1. CoMn2O6 (C2/m), isolated sheet, 1 ML: rVV10 (remark: not the ground state) density of states within about 0.2 eV of the Fermi level 0.523 states/eV per atom, spin polarisation near the Fermi level -27.36 %, largest spin moment on one atom 2.549 μB
2. Ba2Sr4Bi3O2 (I4/mmm), (101) surface, 9.9 Å film: TM density of states within about 0.2 eV of the Fermi level 0.703 states/eV per atom
3. FeNi4Pt4(100) surface (I4/mmm), 7.8-Å-thick slab: WC density of states within about 0.2 eV of the Fermi level 1.247 states/eV per atom, spin polarisation near the Fermi level -49.26 %, largest spin moment on one atom 2.928 μB
4. AsRhTi(10-10) surface (P-62m), 5.6-Å-thick slab: r2SCAN+SOC density of states within about 0.2 eV of the Fermi level 1.054 states/eV per atom